Simulation summary

In4SbP3 (I-42m) | r2SCAN+rVV10 | bulk modulus B_0: 63 GPa
ScZr2Pt2 (I4/mmm) | PBEsol | bulk modulus B_0: 148 GPa
Mn4Co4Rh4SnSb3 (P-43m) | r2SCAN | bulk modulus B_0: 174 GPa
chalcopyrite CdGeAs2 (I-42d, #122) | r2SCAN | bulk modulus B_0: 61 GPa; vs measured: bulk modulus = 69.7 GPa
Fe3GeSi3 (Pmma, #51) | r2SCAN | bulk modulus B_0: 215 GPa
V3AlO9 (C2/c, #15) | r2SCAN | bulk modulus B_0: 50 GPa
AlGaZnO4 (Imma, #74) | r2SCAN | bulk modulus B_0: 204 GPa
SnAl8O14 (C2/m, #12) | r2SCAN | bulk modulus B_0: 133 GPa
D022 TaNi3 (I4/mmm) | r2SCAN | bulk modulus B_0: 244 GPa
Ti4Cu3NaO12 (P-1, #2) | r2SCAN | bulk modulus B_0: 160 GPa
Li3SbO6H6Cl2 (P6_3mc, #186) | r2SCAN+rVV10 | bulk modulus B_0: 38 GPa
TaPaC2 (R-3m, #166) | r2SCAN | bulk modulus B_0: 251 GPa
LiNbSiO5 (Cmme) | PBEsol | bulk modulus B_0: 104 GPa
Mo2Pd (C2/m) | r2SCAN | bulk modulus B_0: 235 GPa
Fe2Ca2O5 (R-3m, #166) | r2SCAN+U | bulk modulus B_0: 137 GPa
CaLa2PdO6 (P21/c) | r2SCAN | bulk modulus B_0: 147 GPa